Calculated properties

1. vacuum-separated ZrO2 (010) slab containing 6 cation planes and constructed from the antipolar orthorhombic structure (space group Pbca), indexed in a 10.1 × 5.3 × 5.1 Å basis, double-sided H2O adsorption, 2 per side per 51 Å² cell: r2SCAN on r2SCAN+rVV10 geometries (remark: not checked against measurements) energy with respect to the bulk monoclinic (P21/c) phase and isolated H2O at 0 K 147.3 meV per cation, relative energy of the parent bulk polymorph, referenced to bulk monoclinic P21/c 39.8 meV per cation
2. unsupported 8-cation-layer (110) slab cleaved from ferroelectric o-Hf0.5Zr0.5O2 (Pca21), polar axis along c, alternating Hf and Zr planes, 1 H2O adsorbed per 37 Å² surface cell on each side: r2SCAN on r2SCAN+rVV10 geometries (remark: not checked against measurements) energy with respect to the bulk monoclinic (P21/c) phase and isolated H2O at 0 K 282.6 meV per cation, relative energy of the parent bulk polymorph, referenced to bulk monoclinic P21/c 55.3 meV per cation